Calculated properties

CsEuS2 in R-3m, no. 166, (11-20) face, 4.1 Å thick film by MACE-MPA-0 (machine-learned potential) => surface energy 0.42 J/m²
In8P3As2Sb3 in Cm, no. 8, neutral In-site vacancy (VIn) (site 3 of 8), 48-atom supercell by r²SCAN (remark: doubtful: the moment doesn't fit the electron count, so bands are partly filled on this k-mesh) => net spin moment of the cell 1.278 μB, largest spin moment on one atom 0.140 μB
SrGe2I6 in C2/m, no. 12 by LDA => electron effective mass 0.45 electron masses
BaAg5Zn2 in Immm, no. 71, (010) face, 11.4 Å thick film by r²SCAN+rVV10 (remark: doubtful: it includes the strain energy of another functional's geometry) => surface energy 0.97 J/m²